Calculated properties

LDA predicts that the (100) surface of Sr2Ca2SbBiO [I4mm] (9.5 Å film) has an EA of 1.94 eV.
HISS+SOC predicts that a (1 1 0) slab of Fr$_{2}$ScAgCl$_{6}$ [Fm$\bar{3}$m] (14.7 Å film) has an EA of 2.80 eV.
PBEsol+D3 predicts that Cs2Li2SiO4 [P-1] has a calculated band-gap energy of 3.92 eV.
r²SCAN+D3(BJ)-ATM gives a (1 0 0) slab of RbKSc$_{2}$As$_{2}$O [I4mm] (4.3 Å film) an ionization energy of 2.33 eV.
v2-sregTM gives a freestanding sheet of MnSnSe$_{4}$ [C2/m] (1 layer) a density of states within about 0.2 eV of the Fermi energy of 0.180 states/eV per atom, a spin polarization near E$_{F}$ of 7.67 % and a maximum spin magnetic moment on a single atom of 3.063 μ_B.
r²SCAN+rVV10 predicts that Tl incorporated on the In sublattice in In$_{2}$MnTeO$_{8}$ [Cmmm] (25% Tl) has a net spin magnetisation per cell of 6 μ_B and a maximum spin magnetic moment on a single atom of 2.646 μ_B.
r²SCAN gives a (11$\bar{2}$0) slab of Ru$_{2}$RhCo$_{3}$ [P3m1] (6.6 Å film) a density of states within about 0.2 eV of the Fermi energy of 0.933 states/eV per atom, a spin polarization near E$_{F}$ of -23.54 % and a maximum spin magnetic moment on a single atom of 2.165 μ_B.
PET-OMat-S (machine-learned potential) gives Fe$_{2}$NiAs [I$\bar{4}$] a G$_{Hill}$ of 45.00 GPa, an E$_{Hill}$ of 121.4 GPa, a second-order elastic constant C$_{11}$ of 185.0 GPa, a second-order elastic constant C$_{12}$ of 123.5 GPa, a second-order elastic constant C$_{13}$ of 103.4 GPa and a second-order elastic constant C$_{33}$ of 174.9 GPa.
r²SCAN gives Nb incorporated on the Ta sublattice (site 4 of 4) in a sheet of Ta$_{4}$WSe$_{10}$ (1 in 8) an E$_{vac}$ − E$_{F}$ of 5.45 eV.
BLYP gives the (001) surface of CaCo4Sn6 [I-42m] (13.9 Å film) an E$_{vac}$ − E$_{F}$ of 4.17 eV.
PBEsol gives Zn substituting for Co (site 1 of 2) in Sc5Co4Ni [P4/mmm] (1 in 16) a density of states within about 0.4 eV of the Fermi energy of 0.594 states/eV per atom, a spin polarization near E$_{F}$ of 9.12 %, a net spin magnetisation per cell of 4.399 μ_B and a maximum spin magnetic moment on a single atom of 0.531 μ_B.
r²SCAN gives a (0 0 1) slab of pyrite-type GeN$_{2}$ [Pa$\bar{3}$] (9.4 Å film) an EA of 3.65 eV.